cubic boron nitride (BN) [F-43m], interstitial Cr diffusion, path: the lowest for long-range travel, charge +2 / DFT (r2SCAN) (remark: not checked against measurements) / migration barrier at a hydrostatic volume change of -1.5%: 2.344 eV / migration barrier at a hydrostatic volume change of +1.5%: 2.222 eV / migration barrier at -2% biaxial strain in the (001) plane in the most favourable orientation: 2.360 eV / migration barrier at +2% biaxial strain in the (001) plane in the most favourable orientation: 2.120 eV / migration barrier at +1% strain under uniaxial stress along [110] in the most favourable orientation: 2.227 eV
CaF2 [Fm-3m], Ga migration by the vacancy mechanism, path: the lowest for long-range travel, on Ca's site, paired with a vacancy of Ca, charge -1 / DFT (r2SCAN) (remark: a rival form or path lies close; not checked against measurements) / migration barrier at a hydrostatic volume change of -1.5%: 1.802 eV / migration barrier at a hydrostatic volume change of +1.5%: 1.668 eV / migration barrier at -2% biaxial strain in the (001) plane in the most favourable orientation: 1.653 eV / migration barrier at +2% biaxial strain in the (001) plane in the most favourable orientation: 1.523 eV / migration barrier at -1% strain under uniaxial stress along [110] in the most favourable orientation: 1.639 eV / migration barrier at +1% strain under uniaxial stress along [110] in the most favourable orientation: 1.670 eV